Calculated properties

| Crystal | Symmetry | System | Theory | Result |
|---|---|---|---|---|
| HfNiO₃ | R3c | - | DFT (PBEsol) | volume 10.9 Å3/atom |
| Sn₁₀Sr₇As₁₂ | P2/m | - | r2SCAN+rVV10 | ΔHf -0.75 eV per atom |
| SnMg₂₂Te₂₄ | Pmm2 | - | r2SCAN meta-GGA | magnetic moment 0.00 Bohr magnetons per atom |
| Zn₂P₂Se₆ | C2/c | - | r2SCAN+U+rVV10 | sliding energy barrier 0.78 meV/Å²; interlayer sliding barrier (at the harder gap if there are two) 0.78 meV/Å² |
| Al₇GaLa₇PbO₂₄ | P1 | (11̄1) surface | r2SCAN meta-GGA | E_surf 1.41 J/m2 |
| MnTbCsS₃ | Cmcm | - | r2SCAN+rVV10 | volume 27.3 Å3/atom |
| TaSnS₄ | P3m1 | - | r2SCAN meta-GGA | ΔHf -0.78 eV per atom |
| Al₂Ti₄Po | P4/nmm | - | r2SCAN meta-GGA | density ρ 5.87 g cm⁻³; energy above the convex hull of competing phases 101 meV/atom; cohesive energy 4.35 eV per atom; density of states at the Fermi level 0.56 per eV per atom |
| Co₉W₂Ti | R3̄m | dilute limit of Cu doping | r2SCAN meta-GGA | solution enthalpy ΔH_sol of copper 0.10 eV; Cu solution enthalpy at saturation 0.10 eV; Cu solute misfit volume ΔV 1.1 Å^3; heat of solution at saturation minus that from the element 0.00 eV |
| Si₄O₈Se | P1 | - | HSE06 hybrid DFT | computed band gap 2.77 eV |
| Th₃Sc₈Cs₃S₁₆ | R3̄m | - | DFT (PBEsol) | computed band gap 0.00 eV |
| Ti2ZnAl | P4/mmm | (110) surface | DFT (PBEsol) | WF 4.03 eV |